Calculated properties

Sc3Rh3Ge2Si (space group P-62m)
functional: r²SCAN
nearest neighbours (Rh–Si): 2.46 Å
nearest neighbours (Rh–Ge): 2.60 Å
nearest neighbours (Sc–Ge): 2.75 Å

Y2Al2Sn (space group P4/mbm)
functional: r²SCAN
nearest neighbours (Al–Al): 2.55 Å
nearest neighbours (Al–Sn): 2.87 Å
nearest neighbours (Y–Al): 3.07 Å

Ti2Ta2NbB6 (space group Cmmm)
functional: r²SCAN
nearest neighbours (B–B): 1.81 Å
nearest neighbours (Ti–B): 2.32 Å
nearest neighbours (Ta–B): 2.38 Å
nearest neighbours (Nb–B): 2.43 Å

Ca3Cu2In9 (space group Immm)
functional: r²SCAN
nearest neighbours (Cu–In): 2.75 Å
nearest neighbours (In–In): 2.88 Å
nearest neighbours (Ca–Cu): 3.32 Å
nearest neighbours (Ca–In): 3.37 Å